Computed values

We ran r2SCAN on HSE06 geometries on Cl_Si in Si (charge 0, spin 1/2, about C1 symmetry, nucleus: Cl with 1 Si at 2.15 Å, part of the defect, 3.02 Å from the atom with the most spin) (remark: may be spin-contaminated; the isotropic part lacks core polarization; in a test radical the isotropic part was over 25% off the all-electron value) and found that its ³⁵Cl isotropic hyperfine coupling constant is 25.2 MHz and its anisotropic ³⁵Cl hyperfine parameter b (A∥ = a + 2b) is 5.52 MHz.

We ran DD-PBE0 on HSE06 geometries on Cl on C's site next to N on C's site in 4H-SiC (space group P63mc) (4H polytype, charge -1, spin 1/2, on the hexagonal site of C and the hexagonal site of C, about C1 symmetry, nucleus: Cl with 2 Si at 2.14 to 2.43 Å, part of the defect, 2.43 Å from the atom with the most spin) (remark: the isotropic part lacks core polarization) and found that its ³⁵Cl isotropic hyperfine coupling constant is 40.1 MHz and its anisotropic ³⁵Cl hyperfine parameter b (A∥ = a + 2b) is 3.02 MHz.

When the (Cl_O–Sr_Zr) defect complex in m-ZrO2 (charge -2, spin 1/2, on the O site with 3 Zr at a mean 2.09 Å, about C1 symmetry, nucleus: Cl with 2 Zr at 2.45 to 2.49 Å, 2 O at 2.60 to 2.68 Å and 1 Sr at 2.74 Å, part of the defect, 2.49 Å from the atom with the most spin) is calculated with r2SCAN on HSE06 geometries (remark: the isotropic part lacks core polarization; in a test radical the isotropic part was over 25% off the all-electron value), the ³⁵Cl isotropic hyperfine coupling constant is -1.09 MHz and the anisotropic ³⁵Cl hyperfine parameter b (A∥ = a + 2b) is 0.35 MHz.

When the (Cl_O–Li_Ga) defect complex in beta-Ga2O3 (charge 0, spin 1/2, on the Ga site with 4 O at a mean 1.84 Å and the O site with 3 Ga at a mean 1.91 Å, about C1 symmetry, nucleus: Cl with 1 Li at 2.27 Å and 2 Ga at 2.33 to 2.35 Å, part of the defect, 3.01 Å from the atom with the most spin) is calculated with PBEsol on HSE06 geometries (remark: the isotropic part lacks core polarization; in a test radical the isotropic part was over 25% off the all-electron value), the ³⁵Cl isotropic hyperfine coupling constant is 2.62 MHz and the anisotropic ³⁵Cl hyperfine parameter b (A∥ = a + 2b) is 4.65 MHz.